Within r2SCAN, tetragonal TaZr₅Ge₄ (P4/m, No. 83) is found to have a unit-cell parameter a of 7.083 Å and a c of 3.772 Å.
MgScNO (P4/mmm) was studied in SevenNet-l3i5 (machine-learned potential), where its bulk modulus B0 equals 166 GPa.
A neutral antimony vacancy (V_Sb) (site 4 of 4) in orthorhombic Al₅GaSb₆ (Pmm2, No. 25) (48-atom cell, μi = μi(pure element)) was studied in HSE06 (remark: doubtful: it includes the strain energy of another functional's geometry), where its energy of formation equals 4.0 eV.
a (100)-oriented orthorhombic AgPSe surface (Pnma, No. 62) (12.3 Å thick film) was studied in HISS+SOC (remark: doubtful), where its computed minimum direct band gap equals 0.525 eV.